Simulation summary

[r2SCAN meta-GGA] TiV2C2 (space group R-3m): mean linear thermal expansion at 300 K in the full quasi-harmonic approximation by r2SCAN = 5.5 10⁻⁶/K, share of the positive part of the expansion at 300 K that modes with a negative Grüneisen parameter cancel, by r2SCAN = 0.00 %
[r2SCAN+D4] HgGe15Si16S48 (space group No. 1): formation energy = -0.54 eV per atom